Formula; Symmetry; Method; States at the Fermi level [per eV per atom]
Ca8Pd2Sb; C2/m; r²SCAN; 0.55
Ba2InSn7; P-4m2; r²SCAN; 0.42